Task: estimate the PBEsol ΔSCF on r²SCAN+rVV10 geometries result for a surface Si atom (bonded to O, Si and Ge, and to O of the adsorbate; 1.4 Å below the adsorbate-free surface's top heavy atom) beside reacted RuO4 (split into O2Ru (on Ge and Si), O (on Si) and O (on Ge and Si)) on Si0.5Ge0.5(100), with OH on each dimer's Si and H on its Ge, on alternate sides of the row (coverage 0.82 per nm²) (remark: its lab check passed, but had no case like this; one random arrangement of the alloy; other products may be lower).
Answer: Si 2p3/2 core ionization energy (relative to the vacuum level of the surface with no adsorbate, calibrated using one experimental peak) 104.85 eV and ΔEB(Si 2p3/2) relative to the substrate line 1.09 eV

Q: What does r²SCAN ΔSCF give for C on Si's site next to Si on C's site in 4H-SiC [P63mc] (4H polytype, charge 0, on the Si site with 4 C at 1.88 to 1.89 Å and the C site with 4 Si at 1.88 to 1.90 Å, atom: C with 3 C at 1.65 to 1.66 Å and 1 Si at 1.85 Å, part of the defect) (remark: such values missed their lab check)?
A: The C 1s XPS chemical shift vs. the mean of all carbon sites in the defect-free crystal is 2.30 eV, the initial-state component of the C 1s XPS chemical shift, referenced to the mean of all carbon sites in the defect-free crystal is 2.47 eV and the final-state contribution to the C 1s core-level shift relative to the average over C sites in the perfect crystal is -0.17 eV.

Q: What does HSE06 on r²SCAN geometries give for an O atom (bonded to 2 Ga and 1 Zn; 3.87 Å from the defect) at interstitial H (charge +1; as a hydroxyl; nearest metals Ga at 2.3 Å, Zn at 2.6 Å, Zn at 2.6 Å, Ga at 3.1 Å and Zn at 3.1 Å) in a-Ga-Zn-O (cation ratio Ga:Zn = 2:1) (remark: such values missed their lab check; a learned potential made the glass)?
A: The electric quadrupole coupling constant C_Q of the O-17 nucleus is 5.38 MHz.

Q: What does DD-r²SCAN give for the V_S-V_Zn complex in zinc blende ZnS [No. 216] (most stable configuration of each charge state) (remark: not checked against measurements)?
A: The charge-state -2 relaxation volume, Fermi level pinned to the valence band edge is -29.7 Å3, the relaxation volume ΔV_rel of the -2 charge state, Fermi energy at the conduction band edge is -49.5 Å3, the ∂E^f/∂ε_biax, (001) plane, tensile ε > 0, q = -2, EF = VBM is 119 meV/%, the strain sensitivity of the defect formation energy under [110] uniaxial tensile stress, signed minimum over orientations (q = -2, Fermi level at VBM) is 38 meV/% and the maximum strain derivative of the defect formation energy over orientations, uniaxial tension along [110], charge state -2, Fermi level at the VBM is 83 meV/%.